DFT results

At the r²SCAN + SOC level, In2Ba7Se6F8 in C2/m, #12 shows a spin splitting of the valence band of 0.00 meV, a valence-band spin-splitting coefficient α of 0.00 eV Å, a conduction band spin-splitting energy of 0.00 meV and a coefficient α of the linear-in-k spin splitting in the conduction band of 0.00 eV Å.

According to r²SCAN + SOC, PuBaCs2O6 in Fm-3m, #225 has a spin splitting of the valence band of 0.00 meV, a valence-band spin-splitting coefficient α of 0.00 eV Å, a conduction band spin-splitting energy of 0.00 meV and a coefficient α of the linear-in-k spin splitting in the conduction band of 0.00 eV Å.

At the r²SCAN + SOC level, PbCsAsBr6 in P312, #149 shows a spin splitting of the valence band of 65 meV and a conduction band spin-splitting energy of 0.00 meV.

At the r²SCAN + SOC level, Bi3LaCa3 in P213, #198 shows a spin splitting of the valence band of 0.00 meV and a conduction band spin-splitting energy of 27 meV.

According to r²SCAN + SOC, Zr2NiRuSb2 in I-42d has a spin splitting of the valence band of 0.00 meV, a valence-band spin-splitting coefficient α of 0.06 eV Å and a conduction band spin-splitting energy of 0.00 meV.

At the r²SCAN + SOC level, Ba6Sc2Ga4O15 in P2/c shows a spin splitting of the valence band of 0.00 meV, a valence-band spin-splitting coefficient α of 0.00 eV Å, a conduction band spin-splitting energy of 0.00 meV and a coefficient α of the linear-in-k spin splitting in the conduction band of 0.00 eV Å.

At the r²SCAN + SOC level, lanthanum silver oxysulfide (LaAgOS) in P4/nmm, #129 shows a spin splitting of the valence band of 0.00 meV, a valence-band spin-splitting coefficient α of 0.00 eV Å, a conduction band spin-splitting energy of 0.00 meV and a coefficient α of the linear-in-k spin splitting in the conduction band of 0.00 eV Å.

At the r²SCAN + SOC level, C5H5N9 in P-1, #2 shows a spin splitting of the valence band of 0.00 meV, a valence-band spin-splitting coefficient α of 0.00 eV Å, a conduction band spin-splitting energy of 0.00 meV and a coefficient α of the linear-in-k spin splitting in the conduction band of 0.00 eV Å.

At the r²SCAN + SOC level, YKP2O6 in C2/c, #15 shows a spin splitting of the valence band of 0.00 meV, a valence-band spin-splitting coefficient α of 0.00 eV Å, a conduction band spin-splitting energy of 0.00 meV and a coefficient α of the linear-in-k spin splitting in the conduction band of 0.00 eV Å.

At the r²SCAN + SOC level, Au2CuRbS2 in C2/m, #12 shows a spin splitting of the valence band of 0.00 meV, a valence-band spin-splitting coefficient α of 0.00 eV Å, a conduction band spin-splitting energy of 0.00 meV and a coefficient α of the linear-in-k spin splitting in the conduction band of 0.00 eV Å.

According to r²SCAN + SOC, AgY3SiS7 in P63, #173 has a spin splitting of the valence band of 1 meV and a conduction band spin-splitting energy of 0.00 meV.

At the r²SCAN + SOC level, BiAgSBr2 in Cmcm, #63 shows a spin splitting of the valence band of 0.00 meV, a valence-band spin-splitting coefficient α of 0.00 eV Å, a conduction band spin-splitting energy of 0.00 meV and a coefficient α of the linear-in-k spin splitting in the conduction band of 0.00 eV Å.

At the r²SCAN + SOC level, TaCaK5P4 in Cc, #9 shows a spin splitting of the valence band of 0.00 meV, a conduction band spin-splitting energy of 10 meV and a coefficient α of the linear-in-k spin splitting in the conduction band of 0.10 eV Å.

According to r²SCAN + SOC, C20H32O6 in C2, #5 has a spin splitting of the valence band of 0.00 meV and a conduction band spin-splitting energy of 0.00 meV.

At the r²SCAN + SOC level, AuSO4 in Pbca shows a spin splitting of the valence band of 0.00 meV, a valence-band spin-splitting coefficient α of 0.00 eV Å, a conduction band spin-splitting energy of 0.00 meV and a coefficient α of the linear-in-k spin splitting in the conduction band of 0.00 eV Å.

At the r²SCAN + SOC level, C5H22B11NSn in P-1, #2 shows a spin splitting of the valence band of 0.00 meV, a valence-band spin-splitting coefficient α of 0.00 eV Å, a conduction band spin-splitting energy of 0.00 meV and a coefficient α of the linear-in-k spin splitting in the conduction band of 0.00 eV Å.